Relaxed structures from a DFT study of interstitial O near the interface of orthorhombic Hf0.5Zr0.5O2(100) on amorphous SiO2

They can include metastable forms and reference structures, such as a clean host or a free molecule. Learned potentials proposed many of the starting structures, and made any amorphous part.

A periodic cell (Hf50O349Si74Zr50), relaxed in HSE06:
523
Lattice="11.3553 11.343 0 -11.2586 11.343 0 0 0 25.8547" pbc="T T T"
O -1.61 7.981 0.024
O -1.565 19.322 0.025
O -0.099 10.249 0.06
O -0.053 21.592 0.059
O 2.889 5.997 0.162
O -6.345 7.644 0.24
O 4.962 7.645 0.244
O -4.51 12.404 0.185
O 6.795 12.407 0.184
O 2.936 17.339 0.165
O 0.356 6.781 0.323
O -4.033 8.845 0.258
O 7.274 8.846 0.266
O -1.942 13.228 0.287
O 9.365 13.227 0.287
O 0.401 18.122 0.324
O -8.852 10.918 0.381
O 2.458 10.92 0.384
O -6.353 15.477 0.414
O 4.955 15.478 0.412
Zr -2.187 4.123 0.959
Hf 1.102 4.974 0.962
Zr -8.845 13.173 0.964
Zr 2.464 13.173 0.964
Zr -2.14 15.465 0.962
Hf 1.148 16.315 0.962
Hf -7.744 9.29 1.061
Hf 3.565 9.292 1.067
Zr -0.008 8.589 1.213
Zr 0.038 19.932 1.212
Zr 4.651 5.838 1.308
Zr -4.47 10.685 1.29
Zr 6.836 10.689 1.291
Zr 4.7 17.182 1.307
Hf -3.076 7.396 1.407
Hf -0.794 11.944 1.444
Hf 10.511 11.943 1.445
Hf -5.342 14.124 1.372
Hf 5.965 14.126 1.371
Hf -3.029 18.738 1.412
O -2.513 10.748 1.757
O 8.792 10.748 1.76
O -7.016 12.961 1.792
O 4.293 12.962 1.794
O -0.393 3.712 1.851
O -4.713 6.206 1.877
O 1.865 8.46 1.894
O -0.345 15.054 1.851
O -4.666 17.548 1.881
O 1.911 19.802 1.891
O -5.989 10.092 2.41
O 5.322 10.092 2.416
O -3.569 14.671 2.439
O 2.066 14.749 2.449
O 7.739 14.672 2.438
O 0.931 1.092 2.467
O 2.017 3.406 2.45
O 0.981 12.435 2.465
O -2.416 5.612 2.592
O -1.401 7.932 2.568
O -2.37 16.954 2.596
O -1.352 19.274 2.571
O 3.202 5.587 2.661
O -7.151 7.918 2.664
O 4.158 7.92 2.67
O -0.275 10.231 2.698
O 3.251 16.93 2.66
O -0.229 21.574 2.697
O -4.783 12.367 2.754
O 6.526 12.367 2.754
O 0.707 6.157 2.937
O 0.755 17.498 2.939
O -3.82 8.701 2.958
O 7.489 8.694 2.968
O -8.292 10.75 3.037
O 3.019 10.751 3.038
O -5.964 15.395 3.006
O 5.343 15.396 3.005
O -1.512 1.632 3.108
O -1.464 12.974 3.109
Zr 0.258 2.85 3.623
Zr 2.425 7.33 3.624
Zr -6.667 11.856 3.621
Zr 4.644 11.856 3.624
Zr 0.305 14.194 3.623
Zr 2.472 18.673 3.621
Zr -4.245 5.121 3.657
Zr -2.038 9.699 3.729
Zr 9.268 9.697 3.733
Zr -4.199 16.464 3.661
Hf 3.431 4.082 4.025
Hf -0.998 6.305 4.022
Hf -5.655 8.597 3.965
Hf 5.653 8.597 3.973
Hf -10.05 10.884 3.99
Hf 1.261 10.885 3.99
Hf -3.307 13.16 4.027
Hf 8.001 13.159 4.027
Hf 3.479 15.426 4.023
Hf -0.951 17.646 4.024
O -0.952 4.252 4.528
O -5.466 6.543 4.477
O 5.84 6.543 4.481
O 1.264 8.801 4.51
O -3.195 11.11 4.535
O 8.113 11.109 4.542
O -7.742 13.34 4.473
O 3.567 13.341 4.473
O -0.907 15.593 4.528
O 1.31 20.143 4.508
O 0.517 1.288 5.038
O -6.235 10.35 5.03
O 5.075 10.352 5.038
O 0.567 12.63 5.031
O 2.761 5.822 5.123
O -1.728 8.1 5.057
O -3.954 14.909 5.064
O 7.354 14.909 5.062
O 2.809 17.164 5.121
O -1.681 19.441 5.063
O 1.689 3.554 5.238
O -2.825 5.83 5.222
O 1.736 14.898 5.235
O -2.779 17.173 5.228
O -7.349 8.084 5.265
O 3.958 8.086 5.273
O -0.582 10.382 5.276
O -5.055 12.642 5.348
O 6.251 12.643 5.346
O -0.536 21.723 5.275
O 0.197 6.543 5.714
O -4.329 8.832 5.663
O 6.976 8.833 5.674
O -8.823 11.1 5.717
O 2.488 11.101 5.719
O 9.232 13.378 5.749
O -6.563 15.616 5.713
O 4.746 15.616 5.711
O 0.243 17.884 5.716
O -2.076 13.38 5.754
Zr -2.191 4.089 6.3
Zr 4.578 6.351 6.288
Zr 0.084 8.637 6.273
Zr -4.447 10.894 6.289
Zr 6.862 10.897 6.297
Zr -8.948 13.148 6.291
Zr 2.361 13.149 6.287
Zr -2.147 15.432 6.304
Zr 4.628 17.694 6.283
Zr 0.129 19.978 6.273
Hf -3.18 7.436 6.59
Hf -7.652 9.686 6.613
Hf 3.661 9.69 6.621
Hf -0.889 11.984 6.612
Hf 10.42 11.984 6.616
Hf -3.135 18.778 6.598
Hf 1.366 5.141 6.661
Hf -5.398 14.231 6.668
Hf 5.915 14.234 6.664
Hf 1.415 16.485 6.659
O -4.876 6.253 7.111
O 1.927 8.595 7.141
O -4.83 17.597 7.117
O 1.976 19.918 7.131
O -0.36 3.998 7.177
O -2.628 10.859 7.181
O 8.679 10.855 7.197
O -7.125 13.108 7.193
O 4.188 13.111 7.199
O -0.31 15.34 7.173
O 0.836 1.141 7.611
O -1.412 7.978 7.637
O 0.878 12.488 7.591
O -1.364 19.316 7.648
O 3.147 5.672 7.692
O -5.898 10.249 7.651
O 5.412 10.253 7.668
O -3.631 14.792 7.721
O 7.682 14.796 7.719
O 3.198 17.014 7.688
O -2.527 5.71 7.84
O -0.272 10.232 7.827
O -2.484 17.047 7.846
O -0.219 21.57 7.823
O 1.978 3.409 7.947
O -7.031 7.993 7.865
O 4.271 7.995 7.871
O 2.039 14.749 7.939
O -4.738 12.518 7.986
O 6.58 12.517 7.978
O 0.765 6.304 8.328
O -3.781 8.592 8.317
O 7.524 8.588 8.33
O 0.809 17.63 8.335
O -1.528 1.774 8.388
O -8.232 10.833 8.368
O 3.086 10.846 8.38
O -1.482 13.118 8.42
O -6.013 15.321 8.419
O 5.301 15.321 8.419
Zr -4.36 5.24 8.91
Zr 2.504 7.447 8.88
Zr 9.233 9.745 8.891
Zr -2.079 9.757 8.883
Zr 0.228 14.241 8.949
Zr -4.317 16.578 8.916
Zr 2.555 18.786 8.876
Zr 0.167 2.894 8.96
Zr -6.514 11.994 8.96
Zr 4.804 12.013 8.959
Hf -10.081 10.831 9.146
Hf 1.229 10.832 9.142
Hf -1.087 6.452 9.175
Hf -1.047 17.775 9.184
Hf 3.425 4.051 9.349
Hf -5.597 8.722 9.285
Hf 5.709 8.718 9.301
Hf 3.477 15.395 9.348
Hf -3.325 13.287 9.351
Hf 7.996 13.296 9.351
O 1.278 20.125 9.65
O -5.593 6.631 9.68
O 5.699 6.623 9.683
O 1.216 8.782 9.654
O -0.956 4.41 9.814
O -0.94 15.713 9.825
O -2.999 11.297 9.977
O 8.333 11.315 10.027
O -7.731 13.319 9.984
O 3.603 13.329 10.013
O 0.591 1.209 10.136
O 0.702 12.573 10.092
O -1.699 8.184 10.231
O -6.133 10.484 10.242
O 2.788 17.185 10.249
O -1.658 19.51 10.237
O 2.732 5.843 10.252
O 5.211 10.515 10.271
O -0.527 21.709 10.343
O -2.88 5.998 10.391
O -0.584 10.401 10.36
O -3.954 15.067 10.409
O 7.378 15.072 10.409
O -2.842 17.333 10.406
O -7.404 8.219 10.54
O 1.608 3.547 10.63
O 3.9 8.229 10.553
O -5.063 12.816 10.631
O 6.271 12.84 10.612
O 1.661 14.9 10.623
O 6.987 8.94 10.949
O -4.28 8.979 10.939
O -2.028 2.274 11.031
O 0.016 6.584 11.011
O -6.601 15.66 11.046
O 4.724 15.68 11.036
O 0.07 17.912 11.001
O -9.025 10.869 11.112
O 2.267 10.851 11.108
O -2.096 13.573 11.137
Zr 4.457 6.423 11.445
Zr 0.13 8.691 11.446
Zr 4.509 17.771 11.44
Zr 0.182 20.017 11.443
Zr -2.24 4.306 11.471
Zr -9.073 12.91 11.517
Zr 2.216 12.902 11.509
Zr -2.216 15.639 11.494
Hf 10.103 11.797 11.621
Zr -4.57 10.985 11.68
Zr 6.726 10.996 11.673
Hf -1.287 11.769 11.663
Hf 1.23 5.283 11.849
Hf -3.069 7.58 11.83
Hf 1.284 16.621 11.848
Hf -3.025 18.919 11.852
O -4.918 6.401 12.145
Hf -5.349 14.411 12.109
Hf 5.95 14.423 12.101
O -4.879 17.713 12.154
O 1.816 8.265 12.294
Hf -7.951 9.519 12.307
Hf 3.343 9.524 12.323
O 1.878 19.601 12.28
O -0.436 4.01 12.521
O 8.556 10.446 12.49
O -0.396 15.354 12.513
O 0.294 1.508 12.612
O -2.858 11.141 12.596
O 0.308 12.846 12.589
O 2.999 5.838 12.825
O 8.43 11.851 12.814
O 3.056 17.179 12.823
O -1.414 8.207 12.88
O -0.349 10.352 12.942
O -1.332 19.527 12.884
O -0.248 21.71 12.939
O -2.525 5.824 12.978
O 3.436 12.288 12.995
O -7.79 12.365 12.968
O -2.481 17.16 12.991
O -6.143 10.42 13.078
O 5.17 10.401 13.088
O -5.179 12.633 13.133
O 6.021 12.641 13.095
O 4.622 7.742 13.185
O -6.682 7.763 13.172
O -3.787 15.157 13.224
O 7.507 15.166 13.22
O 1.9 3.301 13.276
O 1.93 14.634 13.268
Si 0.29 2.894 13.42
Si 0.32 14.226 13.406
O -4.013 8.305 13.524
O 4.553 14.777 13.548
Si 6.102 7.217 13.577
Si -5.193 7.258 13.561
O 7.297 8.246 13.562
O -6.72 14.786 13.574
O 0.8 5.866 13.77
Si 4.782 11.847 13.784
Si -6.47 11.873 13.781
O 0.852 17.212 13.764
Si -0.977 9.301 14.02
Si -0.915 20.656 14.001
Si -3.487 5.171 14.132
Si -3.441 16.502 14.146
O -8.589 9.879 14.17
O 2.716 9.864 14.196
Si 2.274 6.142 14.319
Si 2.326 17.489 14.313
Si 3.172 3.531 14.384
Si 3.2 14.871 14.378
O -4.815 6.037 14.599
O -4.785 17.336 14.613
O 0.301 8.749 14.82
O 0.36 20.1 14.814
O -0.263 2.69 14.872
O -0.229 14.021 14.86
O -2.11 9.612 15.131
O 9.22 9.617 15.128
O 2.901 4.911 15.168
O 2.518 7.452 15.205
Si 1.868 8.941 15.194
O 2.939 16.251 15.164
O 2.581 18.806 15.185
Si 1.928 20.295 15.173
O -6.502 12.028 15.407
O 4.782 12.015 15.409
O -2.612 5.002 15.475
O -8.388 13.719 15.481
O 2.903 13.716 15.476
O -2.561 16.341 15.486
O -10.899 11.649 15.994
O 0.4 11.642 15.989
Si -0.25 1.777 16.203
Si -0.201 13.118 16.197
Si -7.154 13.184 16.371
Si 4.135 13.179 16.367
O -1.798 7.364 16.453
O -6.191 14.494 16.543
O 5.102 14.487 16.532
O -1.737 18.706 16.452
Si -2.102 8.952 16.626
O -1.752 12.933 16.603
O 9.553 12.932 16.603
Si -2.03 20.296 16.621
Si -1.91 5.778 16.723
O 1.773 9.558 16.709
Si -1.851 17.122 16.727
O 1.847 20.909 16.69
O -0.517 5.024 17.062
O -0.457 16.366 17.059
Si 0.608 21.842 17.149
Si 0.535 10.501 17.156
O 0.533 2.646 17.318
O 0.589 13.989 17.302
O -3.763 14.406 17.35
O 7.532 14.41 17.331
O -3.526 9.152 17.427
O 7.806 9.156 17.426
O -0.867 9.689 17.393
O -0.792 21.028 17.389
Si -5.223 14.921 17.763
Si 6.072 14.917 17.751
O -7.586 12.746 17.876
O 3.703 12.748 17.874
Si -2.552 13.509 17.875
Si 8.741 13.514 17.866
Si -0.236 3.821 18.124
O -2.702 5.574 18.099
Si -0.173 15.162 18.119
O 6.122 16.493 18.145
O -2.635 16.915 18.108
O -5.168 16.497 18.155
O -10.434 11.32 18.512
O 0.829 11.34 18.512
O -1.583 3.105 18.706
O -3.141 12.271 18.708
O 8.137 12.284 18.701
O -1.515 14.442 18.709
Si -4.238 8.914 18.894
Si 7.092 8.917 18.892
Si -3.994 5.807 18.998
O 5.587 14.088 19.047
Si -3.928 17.153 19.007
O -5.71 14.091 19.058
O -5.849 9.062 19.19
O 5.48 9.062 19.188
O 0.649 4.331 19.346
O -4.015 7.377 19.287
O 7.316 7.381 19.291
Si -7.016 13.19 19.346
Si 4.28 13.19 19.342
O 0.714 15.673 19.339
O 1.292 6.887 19.693
O 1.331 18.235 19.698
O -3.52 9.947 19.907
O 7.807 9.952 19.906
O 0.591 9.36 20.049
Si 0.319 10.93 19.99
Si -2.802 11.384 20.007
Si 8.508 11.399 19.994
Si 0.373 22.28 19.983
O 10.08 11.24 20.104
O -6.566 11.875 20.142
O 4.731 11.874 20.135
O 0.608 20.704 20.074
O -1.235 11.195 20.154
O -3.86 5.059 20.416
Si 1.162 5.428 20.38
O -8.221 8.714 20.424
O 3.106 8.701 20.419
O -7.969 13.999 20.393
O 3.33 14 20.391
O -3.803 16.406 20.426
Si 1.213 16.772 20.379
Si 1.569 8.22 20.571
Si -6.617 8.793 20.616
Si 4.71 8.79 20.612
Si 1.599 19.568 20.58
O 2.627 5.081 20.926
O 2.68 16.431 20.924
O -10.263 11.758 21.154
O 1.049 11.753 21.154
O -6.185 15.693 21.238
O 5.122 15.681 21.237
O -3.278 12.204 21.288
O 8.044 12.207 21.288
Si 3.561 3.893 21.44
O -6.106 7.449 21.364
O 5.222 7.45 21.366
Si 3.606 15.236 21.438
O 0.19 5.525 21.675
O -6.247 9.939 21.702
O 5.071 9.941 21.697
Si -6.577 11.507 21.722
Si 4.732 11.508 21.716
Si -4.676 15.953 21.703
Si 6.629 15.951 21.698
O 0.24 16.86 21.674
O 1.071 7.943 22.091
O 1.113 19.28 22.101
O -4.031 14.591 22.258
O 7.284 14.594 22.255
O -7.998 11.762 22.387
O 3.314 11.758 22.388
Si -4.023 12.998 22.441
Si 7.291 13 22.436
O -5.517 12.4 22.548
O 5.795 12.405 22.534
Si -9.57 11.979 22.579
Si 1.741 11.974 22.58
O -4.798 5.765 22.832
Si 0.464 6.628 22.837
O -4.746 17.106 22.842
Si 0.508 17.961 22.84
Si -5.83 7.015 22.901
Si 5.486 7.018 22.905
O 3.346 3.652 23.032
O 3.389 14.996 23.031
O 1.379 2.11 23.172
O 1.428 13.448 23.172
O 4.11 6.677 23.664
O -0.891 6.771 23.699
O -10.074 10.904 23.692
O 1.238 10.9 23.693
O 4.155 18.012 23.666
O -0.847 18.105 23.7
O -5.124 8.21 23.76
O 6.19 8.212 23.767
O -3.18 12.742 23.802
O 8.126 12.742 23.801
O 1.632 6.226 23.859
O 1.677 17.56 23.863
Si 2.49 2.836 24.145
Si 2.538 14.178 24.144
Si 2.847 6.941 24.674
Si 2.892 18.279 24.674
O -7.962 13.073 24.982
O 3.347 13.074 24.982
O 2.689 8.467 25.175
O 2.735 19.806 25.172
Si -1.102 6.443 25.287
Si -5.414 8.671 25.263
Si 5.894 8.672 25.268
Si -10.162 11.087 25.278
Si 1.148 11.086 25.279
Si -3.324 13.245 25.303
Si 7.982 13.246 25.301
Si -1.058 17.783 25.29
O 1.863 3.571 25.504
O -0.615 4.8 25.545
O 1.91 14.913 25.503
O -0.57 16.141 25.547
O -6.085 10.095 25.648
O 5.224 10.096 25.652
O -3.811 14.744 25.664
O 7.498 14.746 25.662
O 0.592 1.208 25.8
O -2.652 5.896 25.835
O 0.643 12.551 25.798
O -2.606 17.237 25.839
